Simulation summary

## W7Ru (C2/m)
SevenNet-0 (machine-learned potential) results
bulk modulus K: 306 GPa

## AlGaO3 (Cmc21)
SevenNet-l3i5+D3(BJ) (machine-learned potential) results
E_form: -2.40 eV per atom